Simulation summary

At the r²SCAN ΔSCF level, an In atom (with a share of the trapped electrons; neighbours O at 2.10, 2.16, 2.21, 2.32 and 2.43 Å; nearest metal In at 2.93 Å; 2.58 Å from the defect) at interstitial H (charge -1; as a hydroxyl; nearest metals Ga at 2.5 Å, In at 2.6 Å, In at 2.6 Å, Ga at 2.6 Å and In at 3.1 Å) in amorphous phase of In-Ga-Zn-O with 3:1:1 cation stoichiometry (remark: not checked against measurements; a learned potential made the glass; metals trap two of the electrons, and in HSE06 such forms are almost never as stable as charge +1; without the cell's charged background, about 0.2 eV higher per unit of positive charge) shows an In 3d XPS binding energy shift vs. the mean over In atoms in the defect-free film of 0.04 eV.
At the HSE level, Co on Ti's site in rutile TiO2 (P42/mnm) (charge +1, spin 1, about C1 symmetry, nucleus: O with 1 Co at 1.81 Å and 2 Ti at 2.21 to 2.23 Å, with the most spin, mean of 2 alike) (remark: this charge is never the stable one) shows a smallest-magnitude principal value of the ¹⁷O hyperfine tensor of 28.9 MHz, a ¹⁷O A-tensor eigenvalue of intermediate magnitude of 33.5 MHz, a largest-magnitude principal value of the ¹⁷O hyperfine tensor of -147 MHz and a core contribution to the ¹⁷O Fermi contact term of 52.6 MHz.
At the r²SCAN level, scandium trialuminide (Pm-3m, No. 221) (L12 phase, under P = 4 GPa, tensile loading along [111], remaining stress components relaxed, stress and strain referred to the hydrostatically compressed state) (remark: past the first instability in r2SCAN) shows a volume change at 17.5% tensile strain of 13.8 %, a volume change at 20% tensile strain of 15.9 %, a volume change at 22.5% tensile strain of 18.0 %, a volume change at 25% tensile strain of 20.2 %, a volume change at 27.5% tensile strain of 22.5 % and a volume change at 30% tensile strain of 24.8 %.
At the DD-PBE0 on HSE06 geometries level, a Ca–Mg defect pair (Ca_{Al}–Mg_{Al}) in wurtzite aluminum nitride (P63mc, No. 186) (charge 0, spin 1, about Cs symmetry, nucleus: N with 4 Al at 1.86 to 1.90 Å, 2.79 Å from the atom with the most spin, mean of 2 alike) (remark: the ground state is unsure) shows a ¹⁴N Fermi contact hyperfine constant of 1.73 MHz, a ¹⁴N anisotropic hyperfine constant b (A∥ = a + 2b) of 1.74 MHz and an atomic spin population (Voronoi partitioning) of 0.060 electrons.
At the HSE level, a C–Y defect pair (C_{O}–Y_{Zr}) in monoclinic zirconium dioxide (P21/c, No. 14) (charge +2, spin 1/2, on the O site with 3 Zr at a mean 2.09 Å, about C1 symmetry, nucleus: Zr with 6 O at 2.07 to 2.24 Å and 1 C at 2.31 Å, 2.31 Å from the atom with the most spin) (remark: the isotropic part lacks core polarization) shows a ⁹¹Zr dipolar hyperfine term T (A∥ = a_iso + 2T) of -12.5 MHz.
At the HSE06-D3(BJ)//r²SCAN+rVV10 level, the etch step (*Si)2(*SiF)SiF + NF3(g) → (*Si)(*SiF)SiF2 + *Si(NF2) (NF3 breaking the Si-Si back bond) on F-terminated Si(100)-(2×1) (one F per dimer atom) (1.18 nm² supercell) (remark: not checked against measurements; other bonds change too) shows an E(product) − E(separated reactants) of -1.46 eV.
At the HSE06//r²SCAN+rVV10 level, a hydroxylated β-Ga2O3(010) slab with terminal and bridging OH densities of 5.8 and 5.8 nm⁻², respectively, plus 4.4 adsorbed HF per nm² (surface unit cell of 1.37 nm²) (remark: a lower structure may exist; the starting surface has a lower form) shows a change in vacuum level on surface modification, aligned to the potential in the slab interior of 0.12 eV.
According to DLPNO-CCSD(T)/CBS//B3LYP-D4 plus ωB97M-V/SMD solvation with no outer waters, the aqueous-phase equilibrium with reactants [Ag(C3H4N2)(H2O)3]⁺ + C3H4N2 and products [Ag(C3H4N2)2]⁺ + 3 H2O (ligand, in any protonation state: pyrazole) (remark: the same calculation in ωB97M-V/SMD missed its lab check; the method's mean absolute error on like measurements is 9.5 log units) has a lg K for complex formation at 25 °C of 8.0.
According to ωB97M-V/SMD//B3LYP-D4, aqueous Si-O scission with HF2⁻ as the etching species (Si(OH)2F-OSi(OH)3 cluster for SiO2) (microsolvated by 6 extra waters, 1 mol/L etchant, associative route) (remark: this method missed its lab check; the change with temperature is unreliable) has a ΔG‡ at 80 °C (maximum rise in G from the reactants or any prior minimum) of 45.1 kJ mol⁻¹ and a log₁₀(k_TST/s⁻¹) per bond (80 °C, [etchant] = 1 M) of 6.2.
According to r²SCAN+rVV10, SnS-type GeSe monolayer, uncharged 180° domain wall (at +2% strain along the armchair axis with the other axis held, started between two rows, two walls per 6 cells) (remark: not checked against measurements; the wall may be at a saddle, and functionals differ widely) has a DW energy E_DW (negative if the striped state is preferred) of 165.75 meV/Å and a maximum polar displacement between domain walls normalized to the single-domain value of 1.01.
At the r²SCAN level, an O atom (bonded to 4 Zn; 3.18 Å from the defect) at an O vacancy (charge 0; the missing O was bonded to 1 Ga and 2 Zn; nearest metals Zn at 1.6 Å, Zn at 1.6 Å, Ga at 2.4 Å, Zn at 2.7 Å and Zn at 2.8 Å) in amorphous Ga-Zn mixed oxide with a molar Ga-to-Zn ratio of 1:5 (remark: not checked against measurements; a learned potential made the glass; with the core hole its sign may differ) shows an O 1s BE shift (initial state only) vs. mean O BE of the defect-free film of -0.20 eV and an initial-state chemical shift of the O 1s XPS binding energy from the same atom's defect-free value of -0.18 eV.
According to PBEsol on rescaled r²SCAN geometries, B trapped at a vacancy of Ta in Ta2C (P-3m1) (B next to 1 C and 4 Ta, including the vacancy's formation, B taken from B2H6 with release of H2, removed Ta referred to the pure element) (remark: not checked against measurements) has a solution energy E_sol excluding zero-point energy of 4.42 eV and a solution energy including r2SCAN zero-point energy of 4.07 eV.